DD-PBE0 on r2SCAN geometries run on interstitial Ag in amorphous ZrSiO4, charge -1, Fermi level at mid-gap, mean over cells' lowest sites (remark: not checked against measurements; a learned potential made the glass) finished: formation energy with μ_Ag set to the energy of an isolated Ag atom = 1.52 eV
PBEsol on rescaled r2SCAN geometries run on TaN (P-6m2), interstitial argon, most stable site, Ar takes a site of N and pushes that atom out, Ar next to 6 Ta and 4 N, host N displaced off the lattice sites, Ar taken from Ar gas (remark: not checked against measurements; the small cell strains the interstitial, raising its energy; a lower, broken-up form of the interstitial isn't counted) finished: dissolution energy neglecting zero-point vibrations = 16.47 eV, zero-point-corrected dissolution energy (zero-point term from r²SCAN) = 16.54 eV
r2SCAN run on isolated Co atom dissolved in a-SiOₓ of composition x = 1.5, charge 0, mean over cells' lowest sites (remark: not checked against measurements; the glass is a bond-switching model) finished: formation energy in the Co-rich limit (bulk Co reference) = 2.14 eV, formation energy with μ_Co set to the energy of an isolated Co atom = -2.49 eV
r2SCAN run on Pt interstitial in hydrogenated amorphous silicon nitride (a-SiN:H, 20 at.% H), charge +3, Fermi level at mid-gap, mean over cells' lowest sites (remark: not checked against measurements; the glass is a bond-switching model; charge or spin leaves the guest in some cells; the guest binds to a flaw of the glass in some cells) finished: formation energy in the Pt-rich limit (bulk Pt reference) = 6.34 eV, formation energy with μ_Pt set to the energy of an isolated Pt atom = 0.67 eV
PBEsol on rescaled r2SCAN geometries run on Ti (P63/mmc), P trapped at a vacancy, P next to 12 Ti, including the vacancy's formation, P taken from PH3 with release of H2 (remark: not checked against measurements) finished: dissolution energy neglecting zero-point vibrations = -2.07 eV, zero-point-corrected dissolution energy (zero-point term from r²SCAN) = -2.27 eV
r2SCAN run on interstitial Pt in amorphous HfO2, charge -1, Fermi level at mid-gap, mean over cells' lowest sites (remark: not checked against measurements; a learned potential made the glass; the glass settled further in some cells) finished: formation energy in the Pt-rich limit (bulk Pt reference) = 3.58 eV, formation energy with μ_Pt set to the energy of an isolated Pt atom = -2.09 eV
PBE0-D3(BJ) on r2SCAN+rVV10 geometries run on CaMgSi2O6 (amorphous), one Ar atom, at one cell's lowest site, centred 2.59 Å from the nearest atom of the undisturbed glass, closest contact Ar to O 2.83 Å (remark: not checked against measurements; a learned potential made the glass) finished: E_sol (vs. free gas, < 0 if bound) = 0.34 eV
PBEsol on r2SCAN geometries run on TiSi (Pnma), gold incorporated on the titanium sublattice (remark: not checked against measurements) finished: Au impurity formation energy, referenced to bulk Au and bulk Ti = 3.22 eV
r2SCAN run on RuSi (Pm-3m), scandium incorporated on the ruthenium sublattice, rich limits set by the pure elements or spontaneous vacancies, ignoring other compounds (remark: not checked against measurements; may not be converged with the cell's size) finished: Sc impurity formation energy in the Ru-rich limit, referenced to bulk Sc = 1.14 eV, Sc impurity formation energy in the Si-rich limit, referenced to bulk Sc = 0.87 eV
PBEsol on r2SCAN geometries run on Rh (Fm-3m), K on Rh's site (remark: not checked against measurements) finished: K defect formation energy (reference: elemental bulk K) = 4.68 eV
DD-PBE0 on r2SCAN geometries run on an extra Rh atom in borosilicate glass with four B to 15 Si, charge 0, mean over cells' lowest sites (remark: not checked against measurements; the glass is a bond-switching model) finished: formation energy with μ_Rh set to the energy of an isolated Rh atom = -0.46 eV
PBEsol on r2SCAN geometries run on MoP (P-6m2), zinc incorporated on the molybdenum sublattice (remark: not checked against measurements) finished: Zn impurity formation energy, referenced to bulk Zn and bulk Mo = 2.93 eV
PBEsol on r2SCAN geometries run on TaC (Fm-3m), iridium incorporated on the tantalum sublattice (remark: not checked against measurements) finished: Ir impurity formation energy, referenced to bulk Ir and bulk Ta = 4.41 eV
RPBE on r2SCAN geometries run on Pd2Si (P-62m), germanium incorporated on the palladium sublattice, the lowest of the inequivalent sites, rich limits set by the pure elements or spontaneous vacancies, ignoring other compounds (remark: not checked against measurements) finished: Ge impurity formation energy in the Pd-rich limit, referenced to bulk Ge = 1.68 eV, Ge impurity formation energy in the Si-rich limit, referenced to bulk Ge = 0.69 eV
r2SCAN run on Nb2N (P-31m), C at a vacancy trap on the N sublattice, the lowest of the inequivalent N sites, C next to 6 Nb, including the vacancy's formation, C taken from CH4 with release of H2, removed N referred to the pure element (remark: not checked against measurements) finished: dissolution energy neglecting zero-point vibrations = 2.43 eV, E_sol (with ZPE) = 1.88 eV
RPBE on rescaled r2SCAN geometries run on IrAl (Pm-3m), Br trapped at a vacancy of Ir, Br next to 8 Al and 5 Ir, including the vacancy's formation, Br taken from Br2 gas, removed Ir referred to the pure element (remark: not checked against measurements; the real crystal is probably full of vacancies, unlike this ideal one) finished: dissolution energy neglecting zero-point vibrations = 5.86 eV, zero-point-corrected dissolution energy (zero-point term from r²SCAN) = 5.88 eV